rev-vdW-DF2//r2SCAN+rVV10 run on bare W(110), reaction Mo(CO)6 → Mo(CO)5* + CO* at a full inhibitor layer of benzotriazole (bound by benzotriazole → C6H5N3*; 2.0 per nm²), 1.48 nm² cell (remark: not checked against measurements) finished: reaction energy (from the separated reactants to the adsorbed products) = -1.61 eV
rev-vdW-DF2 run on the reaction SiCl2SiCl3* → SiCl3* + SiCl2* on Si-terminated tetragonal MoSi2(112) precovered with 7.3 N per nm², 1.24 nm² cell (remark: not checked against measurements; the surface itself rearranges; the layer rearranges into a lower form than its reference; the layer has a lower arrangement that the search missed; may include a further rebuilding of the surface) finished: reaction energy (each species adsorbed separately) = -0.05 eV
r2SCAN+rVV10//rev-vdW-DF2 run on elementary step BBB* + * → B2* + B* on Ir(111) (remark: not checked against measurements) finished: reaction energy (each species adsorbed separately) = -0.18 eV
HSE06-D3(BJ)//r2SCAN+rVV10 run on Si0.5Ge0.5(100)-(2×1), with one Cl on each dimer atom, reaction Cl* + SiH2Cl2 → H* + SiHCl3, 1.22 nm² cell (remark: not checked against measurements; one random arrangement of the alloy) finished: reaction energy (from the separated reactants to the adsorbed products) = -0.67 eV, reaction energy (from the separated reactants to the separated products) = -0.25 eV, desorption energy of the gaseous product = 0.42 eV
optB88-vdW//rev-vdW-DF2 run on elementary step CH3CH2CH2CH3* + * → CH3CH2CH2CH2* + H* on Ni(111) (remark: not checked against measurements) finished: reaction energy (each species adsorbed separately) = 0.30 eV
RPBE//rev-vdW-DF2 run on the reaction Sc(C2H5)Cp2* → Sc(C2H4)Cp2* + H* on Al/Sc-terminated Al3Sc(111) (remark: this method puts whole depositions too far uphill) finished: reaction energy (each species adsorbed separately) = -0.53 eV
optB88-vdW//r2SCAN+rVV10 run on amorphous HfO2 with 6.7 OH/nm², reaction [C4H9S]* + Ru(tmm)(CO)3 → [C4H9S]Ru(tmm)(CO)2* + CO (Ru(tmm)(CO)3 = tricarbonyl(trimethylenemethane)ruthenium) at a full inhibitor layer of butanethiol (bound by BuSH + OH* → C4H9S* + H2O; 3.3 per nm²), simulation cell cross-section 1.19 nm² (remark: not checked against measurements; one patch of a glass that a learned potential made) finished: reaction energy (from the separated reactants to the adsorbed products) = 0.19 eV, reaction energy (from the separated reactants to the separated products) = 0.20 eV
r2SCAN+rVV10//rev-vdW-DF2 run on the reaction cyclo[CH(SiH)CHCHCHCH]* → (Cp)* + SiH* on Si-terminated TaSi2(10-12) (remark: not checked against measurements) finished: reaction energy (each species adsorbed separately) = 0.00 eV
r2SCAN+rVV10 run on Si4O5N2 glass, reaction Si-O + H2O → Si-OH + H-O of one molecule with one Si-O bond, at one Si–O–Si linkage of 91°, 1.65 Å breaking bond selected for a low-energy saddle point, target Si bonded to 2 O and 2 N, leaving O to 2 Si (remark: this method missed its lab check on reaction energies; a learned potential made the glass) finished: reaction energy (from the free gas and the empty glass, negative if favourable) = -1.21 eV
optB88-vdW//rev-vdW-DF2 run on reaction Al(Me-amd)* → Al* + Me-amd* on Ru(10-15), Me-amd: N,N'-dimethylacetamidinate (remark: this method puts whole depositions too far uphill) finished: reaction energy (each species adsorbed separately) = -0.27 eV
optB88-vdW//rev-vdW-DF2 run on the reaction CoI* → Co* + I* on Si-terminated CoSi2(111) (remark: this method puts whole depositions too far uphill) finished: reaction energy (each species adsorbed separately) = -0.01 eV
rev-vdW-DF2 run on reaction Al(EtCp)Cl* → AlCl* + (EtCp)* on Al-terminated RuAl(100) (remark: this method puts whole depositions too far uphill) finished: reaction energy (each species adsorbed separately) = 0.14 eV
RPBE//rev-vdW-DF2 run on the reaction SiHN(CH3)2* → N(CH3)2* + SiH* on Si-terminated MnP-type RhSi(011) (axes b < a < c) (remark: not checked against measurements) finished: reaction energy (each species adsorbed separately) = 0.22 eV
RPBE//r2SCAN+rVV10 run on Mo(110) with 3.6 I per nm² on its terrace, etch step *MoI + *I → MoI2(g) (the Mo is an adatom, and takes I from the terrace), 1.12 nm² cell (remark: not checked against measurements; other bonds change too) finished: reaction energy (to the adsorbed products, before desorption) = 0.02 eV
r2SCAN+rVV10//rev-vdW-DF2 run on MoBr4* + SiI3* → MoBr3* + SiBrI3* on Mo3Si(110) (Si termination) (remark: this method puts whole depositions too far uphill) finished: reaction energy (each species adsorbed separately) = -0.22 eV
rev-vdW-DF2 run on Ta(NH2)Cl4* → TaCl4* + NH2* on TaN(10-11) (ε phase, N-term.) (remark: this method puts whole depositions too far uphill; a bond is so stretched that an adsorbate may be little more than its pieces) finished: reaction energy (each species adsorbed separately) = -1.04 eV